Calculations on the etch step *GaCl + HCl(g) → *GaCl-Cl + H (on 1 Sb) (HCl splitting its H-Cl bond; once the site has reacted with 1 HCl) on pristine GaSb(110) (1.58 nm² supercell) with r2SCAN+rVV10 (remark: the saddle covers only a later part of the step) yield a Ga-Cl distance at the transition state (a bond that the reaction forms) of 2.50 Å and a Cl-H distance at the transition state (a bond that the reaction breaks) of 1.51 Å.